Computed values

- TiCrN (100) (space group P4/nmm), 4.4 Å thick layer: DFT-PBEsol (remark: doubtful) work function 3.70 eV
- ZrGa2Al3 (001) (space group C2/c), 3.9 Å thick layer: DFT-r2SCAN work function 4.49 eV
- MgRuNiGa (110) (space group F-43m), 10.5 Å thick layer: DFT-r2SCAN work function 4.33 eV
- Ni5Cu6 (space group C2/m), (100) surface, 12.2 Å film: DFT (LDA) work function 5.00 eV
- B1 uranium monoantimonide (110), 8.6 Å thick layer: DFT-r2SCAN work function 3.55 eV
- Sr2Pd (101) (space group I4/mcm), 12.7 Å thick layer: DFT-r2SCAN work function 2.58 eV
- Ni3Sn2Sb2 (010) (space group Cm), 10.1 Å thick layer: DFT-HSE06 work function 4.64 eV
- Sc5RuPd4 (space group P4/mmm), (110) surface, 9.1 Å film: DFT-r2SCAN work function 3.77 eV
- Y5CuGa4 (110) (space group P4/mmm), 9.8 Å thick layer: r2SCAN+SOC work function 3.43 eV
- Mg2Ga2S2Se3, Cl-on-S substitution in a sheet, dopant: Cl, 25%: DFT (LDA) (remark: doubtful: the k-mesh, or the interpolation on it, may be too coarse) work function 4.39 eV
- Sc2Mo2C3 (space group C2/m), (001) surface, 5.2 Å film: DFT-PBEsol work function 4.29 eV
- ordered Ta1.5Nb0.5Mn, (110) thin film, film thickness ~9 Å, {110}-oriented with respect to the parent cubic axes, Ti in place of the outermost Mn: DFT-PBEsol work function 4.87 eV